Calculated properties

At the GGA-PBEsol level, a sulfur-for-chlorine substitution in tetragonal Cs2CaCl2I2 in I4/mmm, no. 139 (1 in every 10 substituted) shows a net spin moment of the cell of 1 μB and a largest spin moment on one atom of 0.577 μB.
At the DFT-LDA level, a neutral lanthanum-on-gold antisite (site 2 of 3) in monoclinic LaAu6 in C2/c, no. 15 (28-atom host supercell, Au-rich regime) (remark: doubtful: it includes the strain energy of another functional's geometry) shows a formation energy of 1.43 eV.
At the r2SCAN meta-GGA level, the (10-11) facet of rhombohedral Ta5Nb2Ni6 in R-3m, no. 166 (8.3 Å slab) shows a work function of 4.32 eV.
According to DFT-LDA, a phosphorus-for-oxygen substitution (next to 3 Ca and 3 Mg) in trigonal Ca2MgO3 in P-3m1, no. 164 (1 in every 12 substituted) (remark: doubtful: it includes the strain energy of another functional's geometry) has a substitution energy of 8.00 eV.
According to GGA-PBEsol, a (001) surface slab of Ca4PtAu (≈11-Å-thick layer, indices in the ordered crystal's lattice basis) has a lattice constant a of 8.125 Å, a lattice constant b of 8.125 Å, a mean distance to the nearest neighbour of 2.868 Å and a height between the outermost atoms of 9.273 Å.
According to HSE06 hybrid DFT, a neutral Nb-on-Ti antisite (site 4 of 5) in Ti5NbC2N4 in P3m1 (48-atom cell) (remark: doubtful: the cells may differ in a second way, such as a distortion that only some of them made, so their differences needn't come from the stated change) has a density of states within about 0.4 eV of the Fermi level of 0.254 states/eV per atom.
At the DFT-LDA level, a neutral rubidium monovacancy in hexagonal Rb2NaP in P63/mmc, no. 194 (32 atoms/cell) (remark: doubtful: the moment doesn't fit the electron count, so bands are partly filled on this k-mesh) shows a computed widest gap near the Fermi level of 0.206 eV.
At the GGA-PBEsol level, hexagonal CrPd3Cu3 in P63/m, no. 176 (remark: not the ground state) shows a lattice constant a of 6.952 Å, a lattice constant c of 4.398 Å, a density of 10.14 g/cm³, a mean distance to the nearest neighbour of 2.542 Å and a shortest distance between two atoms of 2.534 Å.
At the optPBE-vdW level, a scandium-for-lanthanum substitution in rhombohedral LaZnSbS in R-3m, no. 166 (1 in every 8 substituted) shows a substitution energy of 1.20 eV.
At the HSEsol level, the (11-20) facet of trigonal Nb2CuCS2 in P3m1, no. 156 (10.0 Å slab) shows a work function of 4.51 eV.
According to GGA-PBEsol, tetragonal MoRh2Zn in P4/mmm, no. 123 (remark: without LO-TO splitting) has a highest zone-center phonon of 250 cm⁻¹.
According to MGGAC, a zirconium-for-titanium substitution (site 1 of 2) in rhombohedral Ti2AlC in R3m, no. 160 (1 in every 14 substituted) has a density of states within about 0.4 eV of the Fermi level of 0.389 states/eV per atom.